Simulation summary

According to PBEsol + defect scattering theory, a Ge-on-Si substitution in TiSi2 (titanium disilicide) (space group Cmcm, #63) (Si site, Wyckoff 4c, nearest neighbor Si, dNN = 2.38 Å) (remark: not checked against measurements) has a residual resistivity in the dilute limit (averaged over directions) of 0.516 μΩ cm per at.%.